Calculated properties

- amorphous InGaZnO4, In atom (bonded to 5 O; 3.17 Å from the defect) at interstitial H (charge -1; as H on metal; nearest metals Zn at 1.7 Å, Zn at 1.8 Å, In at 2.2 Å, Zn at 2.5 Å and In at 3.2 Å): r²SCAN (remark: such values missed their lab check, which had only other elements; a learned potential made the glass; usually not the lowest form at this charge) ¹¹⁵In quadrupolar coupling constant C_Q -169 MHz, EFG tensor asymmetry 0.73